crystal, system, method, remark, result
the aqueous cleavage of the Ge-O bond of Ge(OH)2F-OGe(OH)3 (a cluster model of GeO2) by water, "3 further explicit waters, in pure water, associative path", r2SCAN-D4/SMD//B3LYP-D4, this method missed its lab check, "Gibbs free energy of association of the separated reactants into the reactant complex at 25 °C -6.8 kJ/mol; relative Gibbs energy of TS1 (Ge-O formation, 25 °C, separated reactants taken as zero) 7.6 kJ/mol; G_rel of the 1st intermediate (adduct, T = 25 °C, referenced to separated reactants) -7.3 kJ/mol; G(INT2, adduct) − G(separated reactants) at 25 °C -8.4 kJ/mol; Gibbs energy ΔG of transition state 3 (hydrogen transfer step) with respect to infinitely separated reactants at 25 °C -7.7 kJ/mol; ΔG(separated reactants → adduct IM3) at 25 °C 0.0 kJ/mol"
a shorted capacitor of polar (Pca21) Hf0.5Zr0.5O2 (001) between W(110) electrodes, "8 cation planes thick, ordered alloy, at +1% biaxial strain, bcc W strained to fit the film, abrupt single-domain model, polarization counted from cubic fluorite", r2SCAN+rVV10, not checked against measurements, zero-field P_z of the mid-film structure (cubic fluorite reference) 56.3 μC cm⁻²; electric displacement at the centre of the film 57.1 μC cm⁻²; relative change in out-of-plane lattice spacing from bulk to film center at the same in-plane lattice -0.3 %; bulk-averaged out-of-plane polar cation–anion offset Δz_bulk 0.28 Å